DFT results

| Crystal | Space group | Theory | Strongest infrared line [cm-1] | Strongest infrared line's intensity [km/mol] | Total infrared intensity [km/mol] | Highest polar longitudinal frequency [cm-1] |
|---|---|---|---|---|---|---|
| cesium cobalt oxide Cs2CoO3 | Cmce | r2SCAN+U and HSE06 | 597 | 933 | 2635 | 726 |
| Ba3Si2B6O16 | P-1 | r2SCAN | 928 | 3357 | 23011 | 1448 |